Formula & Symmetry & Case & Method & Remark & Average carrier speed at the Fermi level [×10⁵ m/s] \\
\hline
SnAgSc & P-62m & r2SCAN structure & r2SCAN+SOC & - & 3.33 \\
Au2YSi2 & I4/mmm & r2SCAN structure & LAK & - & 8.89 \\
L12 LuAl3 & - & r2SCAN structure & HSE06 & - & 11.3 \\
CoMo2B2 & Immm & r2SCAN structure, axes a < b < c & LAK & - & 3.85 \\
SnNaS2 & R-3m & r2SCAN structure & r²SCAN & the lattice has imaginary phonons at 295 K in one or more functionals & 3.93 \\
Zn11Sr & I4_1/amd & r2SCAN structure & HSE06 & - & 9.36 \\
PtLaSi2 & Cmcm & r2SCAN structure, axes c < a < b & r²SCAN & - & 7.31 \\
In3Ni2 & P-3m1 & r2SCAN structure & LAK & - & 8.06 \\
Sn4NiLu & Cmmm & r2SCAN structure, axes a < c < b & LAK & - & 7.71 \\
CsCl-type MgLa & - & r2SCAN structure & PBEsol & - & 3.96 \\
SnNiLa & Pnma & r2SCAN structure, axes b < c < a & r2SCAN+SOC & - & 3.14 \\
Pd4Sc5Si6 & Immm & r2SCAN structure, axes a < b < c & r²SCAN & - & 3.68 \\
LiCa2Ge3 & Pnnm & r2SCAN structure, axes c < a < b & HSE06 & - & 7.03 \\
Ga3Hf2 & Fdd2 & r2SCAN structure, axes c < a < b & PBEsol & - & 4.36 \\
nickel monosilicide (NiSi) & Pmmn & r2SCAN structure, axes a < b < c & HSE06 & - & 8.80 \\
SnRhY & P-62m & r2SCAN structure & r²SCAN & - & 4.62 \\
Cu4TlS3 & P4/mmm & r2SCAN structure & LAK & - & 2.71 \\
Al5Mo & P6_322 & r2SCAN structure & r2SCAN+SOC & - & 7.39 \\
In9Ni2K & P6/mmm & r2SCAN structure & r²SCAN & - & 7.28 \\
tungsten diphosphide (WP2) & C2/m & r2SCAN structure, axes b < c < a & PBEsol & - & 4.55 \\
C14 HfAl2 & P63/mmc & r2SCAN structure & PBEsol & - & 3.72 \\
Ba3Pt4Al4 & Cmcm & r2SCAN structure, axes b < a < c & r²SCAN & - & 3.95 \\
CoNb4P & P4/mcc & r2SCAN structure & PBEsol & - & 2.27 \\
Sn2Ni2La & I4/mmm & r2SCAN structure & HSE06 & - & 7.21 \\